Relaxed structures from a DFT study of the etch step (*NH)(*O)Si(OH)2 + H2O(g) → (*O)Si(OH)3 + *NH2 (H2O breaking the Si-N back bond, with a neighbouring group of the surface as the proton's relay; once the site has reacted with 1 H2O) on amorphous Si2N2O with 1.7 NH2, 3.4 OH and 3.4 NH per nm²

They can include metastable forms, forms that only their symmetry keeps from distorting, and reference structures, such as a clean host or a free molecule. Many lattices were held, and may come from another functional. Learned potentials proposed many of the starting structures, and made any amorphous part.

A slab (28 H, 38 N, 20 O and 35 Si atoms), relaxed in r2SCAN+rVV10 with the first 43 atoms held:
121
Lattice="10.922 0 0 0.0679 10.7905 0 0 0 25" pbc="T T F"
H 0.708 9.594 6
H 10.115 7.177 6.79
N 0.896 10.101 6.853
H 7.609 5.787 6.981
H 4.85 7.588 7.139
H 3.106 3.447 7.18
H 0.412 4.178 7.151
H 6.426 8.573 7.28
H 3.903 5.499 7.486
H 7.761 3.693 7.649
O 9.733 1.228 7.785
H 4.053 0.94 7.923
N 7.094 8.241 7.956
Si 10.594 10.637 7.956
N 2.712 3.195 8.079
Si 4.576 6.609 8.206
Si 7.427 6.565 8.23
Si 10.137 7.73 8.165
N 9.49 9.339 8.226
N 7.232 0.273 8.261
Si 1.631 9.395 8.302
H 3.095 9.39 8.338
N 7.762 3.069 8.437
Si 1.142 3.917 8.402
H 6.286 0.528 8.525
Si 8.35 1.501 8.583
N 0.922 7.84 8.628
Si 3.59 1.934 8.909
Si 7.85 9.495 8.861
N 6.018 6.035 9.082
N 8.939 6.819 9.06
N 0.775 10.541 9.269
N 3.588 7.161 9.469
O 0.424 2.97 9.571
N 1.164 5.246 9.554
Si 1.85 6.815 9.665
O 4.874 2.335 9.835
O 2.588 1.441 10.069
Si 8.107 3.356 10.133
N 8.503 1.684 10.305
N 9.365 4.446 10.44
Si 9.002 6.091 10.548
Si 0.161 4.258 10.594
Si 1.473 0.428 10.613
N 7.661 9.645 10.594
Si 6.155 5.452 10.718
N 6.685 3.821 10.949
Si 7.77 0.525 11.238
Si 3.819 7.143 11.185
O 2.453 9.987 11.226
Si 5.569 2.556 11.304
O 10.34 6.614 11.273
N 7.509 6.313 11.359
N 2.088 7.229 11.351
O 4.774 5.848 11.485
N 6.253 1.067 11.914
N 0.54 1.044 11.962
Si 1.791 8.763 12.056
N 0.124 9.108 12.097
O 4.361 8.322 12.155
N 0.443 4.021 12.347
Si 7.971 9.19 12.285
O 4.689 3.335 12.417
Si 10.406 7.629 12.548
N 8.815 10.711 12.502
Si 10.48 10.633 12.701
Si 0.952 2.455 12.935
Si 7.974 6.401 12.998
N 8.809 7.893 12.965
N 6.61 9.258 13.327
Si 5.907 0.109 13.372
N 2.554 2.379 13.523
Si 3.935 8.953 13.649
Si 10.693 5.048 13.713
N 8.934 5.125 13.687
N 0.31 6.714 13.707
N 2.261 8.673 13.715
N 4.285 10.647 13.668
Si 3.948 3.329 13.844
N 6.805 6.382 14.227
O 0.067 2.164 14.302
O 10.662 10.515 14.34
Si 3.313 1.087 14.46
O 6.728 0.826 14.58
Si 6.419 8.048 14.623
O 6.917 3.5 14.748
O 3.997 4.734 14.699
Si 1.264 7.697 14.766
Si 7.638 4.951 14.867
N 4.769 8.237 14.935
N 4.553 2.189 14.982
Si 0.379 0.875 15.242
H 2.819 6.168 15.243
N 0.331 4.516 15.261
Si 6.222 2.139 15.425
N 2.052 0.554 15.488
H 10.664 9.144 15.453
H 4.324 7.571 15.554
H 10.762 3.74 15.679
N 2.138 6.689 15.778
H 0.429 5.307 15.893
O 7.372 8.346 15.933
O 0.368 8.523 15.855
H 2.269 10.473 15.989
H 7.393 9.273 16.196
H 2.004 4.096 16.326
Si 4.124 4.645 16.368
N 7.881 5.202 16.559
H 2.522 7.035 16.643
O 10.51 1.002 16.66
H 8.187 6.14 16.804
N 6.826 1.701 16.949
O 2.761 4.008 16.942
O 4.434 6.174 16.918
H 7.551 1.004 17.004
O 5.404 3.835 16.976
H 6.227 4.377 17.027
H 8.447 4.515 17.045
H 5.298 6.293 17.322
H 0.147 1.062 17.439
H 6.609 2.15 17.818

A slab (28 H, 38 N, 20 O and 35 Si atoms), relaxed in r2SCAN+rVV10 with the first 43 atoms held:
121
Lattice="10.922 0 0 0.0679 10.7905 0 0 0 25" pbc="T T F"
H 0.708 9.594 6
H 10.115 7.177 6.79
N 0.896 10.101 6.853
H 7.609 5.787 6.981
H 4.85 7.588 7.139
H 3.106 3.447 7.18
H 0.412 4.178 7.151
H 6.426 8.573 7.28
H 3.903 5.499 7.486
H 7.761 3.693 7.649
O 9.733 1.228 7.785
H 4.053 0.94 7.923
N 7.094 8.241 7.956
Si 10.594 10.637 7.956
N 2.712 3.195 8.079
Si 4.576 6.609 8.206
Si 7.427 6.565 8.23
Si 10.137 7.73 8.165
N 9.49 9.339 8.226
N 7.232 0.273 8.261
Si 1.631 9.395 8.302
H 3.095 9.39 8.338
N 7.762 3.069 8.437
Si 1.142 3.917 8.402
H 6.286 0.528 8.525
Si 8.35 1.501 8.583
N 0.922 7.84 8.628
Si 3.59 1.934 8.909
Si 7.85 9.495 8.861
N 6.018 6.035 9.082
N 8.939 6.819 9.06
N 0.775 10.541 9.269
N 3.588 7.161 9.469
O 0.424 2.97 9.571
N 1.164 5.246 9.554
Si 1.85 6.815 9.665
O 4.874 2.335 9.835
O 2.588 1.441 10.069
Si 8.107 3.356 10.133
N 8.503 1.684 10.305
N 9.365 4.446 10.44
Si 9.002 6.091 10.548
Si 0.161 4.258 10.594
Si 1.475 0.426 10.614
N 7.668 9.636 10.589
Si 6.156 5.452 10.72
N 6.685 3.82 10.95
Si 7.773 0.516 11.23
Si 3.815 7.137 11.188
O 2.455 9.987 11.23
Si 5.567 2.556 11.306
O 10.339 6.627 11.26
N 2.086 7.231 11.35
N 7.512 6.312 11.365
O 4.772 5.841 11.482
N 6.243 1.05 11.887
N 0.547 1.044 11.965
Si 1.801 8.763 12.068
N 0.133 9.111 12.126
O 4.351 8.307 12.171
N 0.453 4.022 12.34
Si 7.978 9.175 12.277
O 4.717 3.334 12.45
Si 10.413 7.623 12.547
N 8.817 10.702 12.495
Si 10.482 10.641 12.708
Si 0.967 2.461 12.928
Si 7.974 6.39 13.009
N 8.818 7.887 12.979
Si 5.897 0.069 13.327
N 6.605 9.23 13.297
N 2.571 2.376 13.52
Si 10.701 5.038 13.715
N 8.943 5.121 13.697
N 0.325 6.696 13.686
N 2.263 8.664 13.73
Si 3.939 8.924 13.676
N 4.287 10.624 13.672
Si 3.956 3.333 13.873
N 6.825 6.385 14.248
O 0.077 2.194 14.29
O 10.648 10.563 14.358
O 6.752 0.804 14.509
Si 3.32 1.076 14.451
Si 6.434 8.056 14.642
O 6.887 3.539 14.797
O 3.995 4.701 14.778
Si 1.246 7.689 14.763
Si 7.684 4.964 14.92
N 4.572 2.167 14.988
N 4.782 8.22 14.963
Si 0.384 0.926 15.253
Si 6.258 2.115 15.305
N 0.329 4.517 15.27
H 2.747 6.126 15.297
H 10.749 9.261 15.33
N 2.054 0.565 15.481
H 4.36 7.523 15.569
H 10.657 3.832 15.718
N 2.081 6.691 15.807
O 0.283 8.527 15.784
H 8.257 8.608 15.824
H 0.446 5.334 15.869
O 7.308 8.507 15.956
H 2.261 10.496 16.006
H 1.906 4.071 16.282
Si 4.047 4.603 16.467
N 8.184 5.057 16.541
O 10.528 1.055 16.672
H 2.48 7.038 16.664
H 8.679 5.885 16.846
O 2.64 3.958 16.926
O 4.337 6.168 16.937
N 6.693 1.822 16.952
H 6.794 0.834 17.158
H 7.472 4.803 17.218
H 7.535 2.296 17.263
O 5.281 3.959 17.285
H 0.161 1.229 17.437
H 5.514 3.005 17.394
H 5.072 6.198 17.555

A slab (28 H, 38 N, 20 O and 35 Si atoms), relaxed in r2SCAN+rVV10 with the first 43 atoms held:
121
Lattice="10.922 0 0 0.0679 10.7905 0 0 0 25" pbc="T T F"
H 0.708 9.594 6
H 10.115 7.177 6.79
N 0.896 10.101 6.853
H 7.608 5.787 6.981
H 4.85 7.588 7.139
H 3.106 3.447 7.18
H 0.412 4.178 7.15
H 6.426 8.573 7.28
H 3.903 5.499 7.486
H 7.761 3.693 7.649
O 9.733 1.228 7.785
H 4.053 0.94 7.923
N 7.094 8.241 7.956
Si 10.594 10.637 7.956
N 2.712 3.195 8.079
Si 4.576 6.609 8.206
Si 7.427 6.565 8.23
Si 10.137 7.73 8.165
N 9.49 9.339 8.226
N 7.232 0.273 8.261
Si 1.631 9.395 8.302
H 3.095 9.39 8.338
N 7.762 3.068 8.436
Si 1.142 3.917 8.402
H 6.286 0.528 8.525
Si 8.35 1.5 8.583
N 0.922 7.84 8.628
Si 3.59 1.934 8.909
Si 7.85 9.495 8.861
N 6.018 6.035 9.082
N 8.939 6.819 9.06
N 0.775 10.541 9.269
N 3.588 7.161 9.469
O 0.424 2.97 9.571
N 1.164 5.246 9.554
Si 1.85 6.815 9.665
O 4.874 2.335 9.835
O 2.588 1.441 10.069
Si 8.107 3.356 10.133
N 8.503 1.684 10.304
N 9.365 4.446 10.44
Si 9.002 6.091 10.548
Si 0.161 4.258 10.594
Si 1.474 0.425 10.615
N 7.65 9.649 10.59
Si 6.155 5.453 10.716
N 6.687 3.824 10.947
Si 7.759 0.531 11.238
Si 3.819 7.142 11.188
Si 5.569 2.562 11.301
O 10.34 6.617 11.278
O 2.445 9.995 11.266
N 7.506 6.32 11.351
N 2.088 7.229 11.353
O 4.779 5.853 11.484
N 0.517 1.047 11.944
N 6.252 1.081 11.93
Si 1.807 8.75 12.09
O 4.354 8.321 12.163
N 0.141 9.105 12.15
N 0.442 4.022 12.346
Si 7.965 9.194 12.28
O 4.663 3.361 12.373
N 8.811 10.711 12.494
Si 10.404 7.623 12.561
Si 10.471 10.641 12.696
Si 0.947 2.447 12.907
Si 7.961 6.408 12.991
N 8.805 7.897 12.958
N 6.616 9.275 13.331
Si 5.911 0.123 13.398
N 2.548 2.349 13.459
Si 10.667 5.041 13.692
N 8.921 5.131 13.658
N 0.311 6.694 13.718
Si 3.963 8.929 13.678
N 4.29 10.629 13.687
Si 3.906 3.346 13.788
N 2.289 8.61 13.758
N 6.808 6.393 14.232
O 0.096 2.199 14.302
O 10.634 10.582 14.339
Si 3.316 1.091 14.43
O 6.701 0.844 14.625
O 3.843 4.761 14.608
Si 6.457 8.067 14.637
O 6.936 3.5 14.696
Si 1.227 7.702 14.79
N 4.534 2.221 14.925
Si 7.637 4.955 14.862
N 4.804 8.225 14.961
Si 0.391 0.911 15.248
N 0.219 4.534 15.299
H 10.632 9.25 15.298
Si 6.19 2.2 15.428
N 2.058 0.571 15.472
H 4.409 7.439 15.463
H 10.719 3.657 15.575
O 0.251 8.586 15.76
H 10.798 5.257 15.928
H 1.87 5.815 15.893
O 7.469 8.408 15.883
H 7.651 9.347 15.993
H 2.293 10.517 16.011
N 1.96 6.811 16.061
H 1.935 3.915 16.266
Si 4.029 4.686 16.271
N 7.909 5.179 16.537
O 10.533 1.061 16.666
O 5.365 3.903 16.793
H 3.495 6.694 16.786
O 2.699 3.965 16.87
H 8.157 6.107 16.859
O 4.319 6.156 16.897
H 1.436 7.005 16.91
N 6.783 1.811 16.974
H 6.117 4.513 16.971
H 7.254 0.931 17.103
H 8.354 4.446 17.074
H 0.164 1.116 17.449
H 6.401 2.191 17.82
